{"formula": "HfZrO4", "sg": "P21/m", "xc": "SevenNet-0+D3(BJ) (machine-learned potential)", "ΔH_f [eV/atom]": -3.51}
{"formula": "CdAs2 (cadmium diarsenide)", "sg": "I4_122, no. 98", "expt.": "a = 7.954, c = 4.678 Å (tetragonal, 300 K)", "xc": "r²SCAN", "lattice constant a [Å]": 8.051, "lattice constant c [Å]": 4.708}
{"formula": "Ni2AsI (11-20)", "sg": "P-6m2, no. 187", "case": "t_film = 3.7 Å", "xc": "PBE", "surface energy [J/m2]": 0.11}
{"formula": "FeSc3Y3Sb2", "sg": "Amm2, no. 38", "xc": "LAK", "density of states within about 0.4 eV of the Fermi energy [states/eV per atom]": 0.867}
{"formula": "Ga2TeSe", "sg": "R3m", "case": "sheet, 2 layers", "xc": "PBE+D3(BJ)", "cleavage energy E_cl [J/m2]": 0.33}
{"formula": "Pd4Se", "sg": "P-421c", "xc": "PBEsol", "density of states within about 0.2 eV of the Fermi energy [states/eV per atom]": 0.456}
{"formula": "MoHfAs4", "sg": "Cm, no. 8", "xc": "PBE", "remark": "doubtful: it includes the strain energy of another functional's geometry", "ΔH_f [eV/atom]": -0.46}
{"formula": "stishovite (silica)", "case": "(100) surface, t_film = 4.2 Å", "expt.": "SiO2 (phase not stated): mean surface energy 0.287 J/m² (surface free energy in vacuo)", "xc": "r2SCAN+rVV10", "remark": "doubtful: it includes the strain energy of another functional's geometry", "surface energy [J/m2]": 1.60}
{"formula": "TaNbMo2Al12", "sg": "Pmmm", "case": "neutral Al vacancy (site 2 of 6), 32-atom cell", "xc": "LAK", "density of states within about 0.4 eV of the Fermi energy [states/eV per atom]": 0.239}
{"formula": "In3P2As", "sg": "Imm2, no. 44", "xc": "LDA", "remark": "without LO-TO splitting", "top zone-centre optical mode [cm⁻¹]": 329}
{"formula": "W2Re", "sg": "Fmmm", "case": "(001) surface, 6.6 Å film", "xc": "LDA", "total density of states (TDOS) at E_F [states/eV per atom]": 1.010}
{"formula": "GaInO3 (0001)", "sg": "R-3, no. 148", "case": "t_film = 14.1 Å", "xc": "PBE+D3", "remark": "doubtful: it includes the strain energy of another functional's geometry", "surface energy [J/m2]": 1.52}
{"formula": "GeSiO4 (110)", "sg": "I4_1md, no. 109", "case": "t_film = 8.6 Å", "xc": "HSE06", "calculated lowest direct bandgap [eV]": 4.964}
{"formula": "C54-titanium disilicide (010)", "case": "t_film = 10.3 Å", "xc": "LDA", "surface energy [J/m2]": 2.30}
{"formula": "InI (indium(I) iodide)", "sg": "Cmcm, no. 63", "case": "(100) surface, t_film = 7.1 Å", "xc": "PBEsol", "surface energy [J/m2]": 0.22}
{"formula": "Ga3As2Sb (010)", "sg": "Imm2, no. 44", "case": "t_film = 6.3 Å", "xc": "PBE+D3(BJ)", "E_vac − E_CBM [eV]": 4.54}